Calculated properties

LiCrTiO4 (Imma) by DFT-PBEsol → magnetic moment 0.00 Bohr magnetons per atom